low-density amorphous InGaZnO4 (5.24 g/cm³), O atom (bonded to 1 In, 1 Ga and 1 Zn; 3.55 Å from the defect) at an O vacancy (charge 0; the missing O was bonded to 2 Ga and 1 Zn; nearest metals Ga at 1.5 Å, Ga at 1.6 Å, Zn at 1.9 Å, Zn at 3.1 Å and Ga at 3.7 Å) by r²SCAN (remark: not checked against measurements; a learned potential made the glass; with the core hole its sign may differ) => initial-state O 1s binding-energy shift (relative to its element's mean in the defect-free film) 0.24 eV, initial-state O 1s binding-energy shift (relative to the same atom without the defect) 0.21 eV
non-crystalline In–Ga–Zn oxide with [In]:[Ga]:[Zn] = 1:2:1, O atom (bonded to 1 In and 2 Ga; to 1 In, 2 Ga and 1 Zn without the defect; 2.88 Å from the defect) at an O vacancy (charge +2; the missing O was bonded to 1 In, 2 Ga and 1 Zn; nearest metals Ga at 2.4 Å, Zn at 2.5 Å, In at 2.5 Å, Ga at 2.8 Å and Ga at 3.6 Å) by r²SCAN (remark: not checked against measurements; a learned potential made the glass; without the cell's charged background, about 0.2 eV higher per unit of positive charge; with the core hole its sign may differ) => initial-state O 1s binding-energy shift (relative to its element's mean in the defect-free film) 0.02 eV, initial-state O 1s binding-energy shift (relative to the same atom without the defect) -0.13 eV